crystal; case; functional; remark; result
amorphous indium gallium zinc oxide with an atomic ratio of In:Ga:Zn = 10:1:1; "In atom (bonded to 6 O; 2.97 Å from the defect) at interstitial H (charge -1; as H on metal; nearest metals In at 1.9 Å, In at 1.9 Å, In at 2.4 Å, Zn at 2.7 Å and In at 3.0 Å)"; LAK on r2SCAN geometries; "such values missed their lab check, which had only other elements; a learned potential made the glass; usually not the lowest form at this charge"; ¹¹⁵In C_Q 152 MHz
elementary step SiClI* → SiCl* + I* over the silicon-terminated (021) facet of C49-phase TiSi2 (axis convention a < c < b); -; harmonic transition-state theory on RPBE//rev-vdW-DF2; the saddle is mainly another motion than the bond's breaking; "log10 of the rate constant of the forward reaction in s⁻¹ at 200 °C 8.3; log10 of the rate constant of the forward reaction in s⁻¹ at 300 °C 9.1; log10 of the rate constant of the forward reaction in s⁻¹ at 400 °C 9.6; log₁₀(k_−1/s⁻¹), reverse step, per site with θ = 1 for each reacting adsorbate, T = 300 °C 2.8"
gaseous LuI; name: lutetium monoiodide; PBE0-D3(BJ)//ωB97X-D3(BJ); "not checked against measurements; includes a large, rough spin-orbit shift; probably a little low, as the bonds to iodine come out too short"; vertical first electron affinity 0.47 eV
bare (0001)-oriented cobalt surface; "surface Co atom (bonded to H and 9 Co; level with the adsorbate-free surface's top heavy atom; one of 4 alike) beside reacted CoCp2 (split into C10H8Co (on Co) and 2 × H (on Co)), θ = 1.19 nm⁻²"; RPBE ΔSCF on r2SCAN+rVV10 geometries; "its lab check passed, but had no case like this; other products may be lower; about the mean of a spin-split line"; Co 2p3/2 relative binding energy (substrate line set to zero) -0.13 eV